DFT results

We ran r²SCAN+rVV10 shifted to the HSE06 gap on monoclinic C10H5Cl4NS2 [No. 4] and found that its energy at which direct absorption first reaches 1 per micrometre is 3.64 eV, its theoretical blueshift of the absorption onset from the bandgap is 0.11 eV, its energy at which direct absorption first reaches 10 per micrometre is 3.69 eV, its direct-transition absorption coefficient α(589 nm) is 0.00 per μm and its ideal solar cell efficiency for a 0.5 μm thick absorber with direct absorption only is 0.7 %.